Within r²SCAN+U+rVV10, CoMoF7 in P-1 is found to have a formation energy of -2.52 eV per atom.